Computed values

crystal; case; theory; remark; transition-state Bader charge of the reacting Cu atom [e]; transition-state Bader charge of the reacting Hf atom [e]; transition-state Bader charge of the reacting Cl atom [e]
clean (111) surface of copper; "reaction HfCl4 → HfCl3* + Cl* at a full inhibitor layer of hexafluoroacetylacetone (enol) (bound by Hhfac → C5HO2F6* + ½ H2; 2.7 per nm²), less one molecule per cell,, simulation cell cross-section 1.48 nm²"; r²SCAN+rVV10; the inhibitors move aside, over an unknown barrier; 0.04; 2.20; -0.56